According to ωB97X-D3(BJ), the reaction of In(CH₃)₂I with HI to form In(CH₃)I₂ and CH₄ in the gas phase has a first reactant's reacting In–C bond length of 2.13 Å, a Mayer bond order in reactant 1 of the In–C bond involved in the reaction of 1.06, a Hirshfeld charge q_In in reactant 1 of 0.56 e, a length of the reacting H–I bond in the second reactant of 1.61 Å and a H–I Mayer bond order in the second reactant (reacting bond) of 0.99.

At the ωB97X-D3(BJ) level, the transition state for the gas-phase protolysis reaction In(CH₃)₂F + HF → In(CH₃)F₂ + CH₄ (on the S = 0 spin surface) shows a d(In–C) of the breaking bond of 2.31 Å, a Mayer bond order (MBO) of the In–C bond being broken of 0.63, a d(H–F) of the breaking bond of 1.15 Å, a Mayer bond order (MBO) of the H–F bond being broken of 0.46, an incipient In–F bond distance of 2.21 Å and a MBO of the forming In–F bond of 0.36.